Mo(110) with no preadsorbed species, band of the rock of CH3 bonded to three Mo (the higher in wavenumber of 2 such; one mode per cell) at the reacting site after the step AlMe2(OiPr) → AlMe(OiPr)* + Me*, cell area 1.1 nm² by rev-vdW-DF2 (remark: such values missed their lab check in r2SCAN+rVV10; the product may have lower forms) → wave number (harmonic) 583 cm⁻¹
reaction Sc(Me-amd)Cp2* → Sc(Me-amd)(Cp)* + (Cp)* on Al/Sc-terminated Al3Sc(111) precovered with 6.9 H per nm², 2.03 nm² cell, Me-amd: N,N'-dimethylacetamidinate by RPBE//rev-vdW-DF2 (remark: the search may have missed a lower arrangement of the layer; the barrier may be far too high, as the top wasn't joined to the reactant; any barrier to entering the layer is left out; no saddle, as the path falls straight to the products) → maximum energy along the proposed reaction path, relative to the gas-phase reactant 1.59 eV